Calculated properties

| Compound | Theory | Remark | SD of ε(+2/0) over sites at the valence band top [eV] | s.d. across sites at the valence band maximum of the transition energy level ε(+2/0), with the VBM as the energy zero [eV] |
|---|---|---|---|---|
| self-trapped holes (a peroxide at charge +2) in amorphous In-Ga-Zn oxide (In:Ga:Zn = 1:4:1) | r²SCAN | a learned potential made the glass; not checked against measurements, and a related check on crystals missed | 0.23 | 0.24 |